DFT results

Au₂MgSi₂Sr (P3̄m1); HSE06; lowest optical phonon at the zone centre (negative if imaginary) 59.44 cm⁻¹
InAlTe3 (C2/m); r2SCAN+D3(BJ); density 5.204 g/cm³; mean distance to the nearest neighbour 2.672 Å; lattice constant a 14.23 Å; lattice constant b 4.177 Å; lattice constant c 11.31 Å; β of the conventional cell 95.54 °
Cu₂HfRb₂S₄ (C222), +3% strain applied along the [001] axis; AM05; energy relative to the unstrained cell 4.405 meV/atom; uniaxial stress, positive in tension 1.945 GPa
B₂CSe (I4̄2d); GGA-PBEsol; bulk modulus 200 GPa
Cu₃PS₄ (P4̄3m); GGA-PBEsol (remark: without LO-TO splitting); top optical phonon 427 cm⁻¹ [expt.: Cu3PS4 (Pmn21): highest zone-centre phonon 539 cm⁻¹ (298 K, A' mode, IR and Raman)]
BaZn2AlGe (Imm2); vdW-DF-C09 (remark: doubtful: it includes the strain energy of another functional's geometry); energy of formation -0.39 eV per atom
FrLi₃S₂ (P3̄m1), -2% (101̄0) biaxial strain; GGA-PBEsol; lowest optical phonon at the zone centre (negative if imaginary) -79.96 cm⁻¹; mean electronic relative permittivity 3.134; long-wavelength refractive index (mean over directions) 1.770
CaCu₂SSe₃Sn (Cm); HSE06; computed smallest direct gap 1.601 eV
Sc3NiCu2 (P4/mmm); HSE06 (remark: doubtful: it includes the strain energy of another functional's geometry); energy of formation -0.34 eV per atom
Heusler Fe₂GaV; GGA-PBEsol; density of states within about 0.2 eV of the Fermi level 0.154 states/eV per atom; mean Fermi velocity 2.158 10⁵ m/s; shear modulus (Hill average) 133.3 GPa; Young's modulus (Hill average) 339.2 GPa; elastic constant C11 412.6 GPa; elastic constant C12 165.9 GPa
Li₇O₄Rb (P4̄3m); MACE-MPA-0 (machine-learned potential); energy of formation -1.52 eV per atom
AgCdY₂ (P4/mmm); HISS; density of states within about 0.2 eV of the Fermi level 0.540 states/eV per atom; mean Fermi velocity 5.752 10⁵ m/s